Simulation summary

1. Co(CH3CH(CH2)NC(CH3)NCH(CH3)CH3)(iPr-amd) adsorbed on Co/Si-terminated CoSi(100), iPr-amd: N,N'-diisopropylacetamidinate: rev-vdW-DF2 shortest Co-Si distance (adsorbate Co, surface Si) 2.18 angstrom, nearest-neighbour distance from adsorbate Co to surface Co 2.48 angstrom, shortest C-Si distance (adsorbate C, surface Si) 1.92 angstrom, shortest N-Co distance (adsorbate N, surface Co) 1.95 angstrom, shortest H-Co distance (adsorbate H, surface Co) 1.78 angstrom, shortest N-Si distance (adsorbate N, surface Si) 1.90 angstrom
2. Co(EtCp) adsorbed on Si-terminated CoSi2(111) precovered with 16.1 Si per nm², surface cell area 1.49 nm²: rev-vdW-DF2 shortest Co-Si distance (adsorbate Co, surface Si) 2.28 angstrom, longest C-C bond length in the adsorbate 1.53 angstrom, longest Co–C bond in the adsorbed species 2.16 angstrom